compound	space group	system	theory	atomic volume [Å3/atom]
Pd2Ni2SiGe3	Pm	+1% biaxial strain in the (001) plane	PBEsol	14.3